DFT results

RbTl₂VO₄ in Imm2 / r2SCAN+rVV10 / shear modulus μ 8 GPa / Young modulus 22 GPa
Cr₂NbO₆ in P312 / PBE / mean atomic volume 10.3 Å^3/atom